1. SrAgSi (I-4m2, #119): rev-vdW-DF2 N(E) within ~0.2 eV of EF 0.590 states/eV per atom